Computed values

Compound; Symmetry; Functional; Ag d-band centre (occupied states only) [eV]
AgSnTe2; R-3m; r²SCAN; -4.23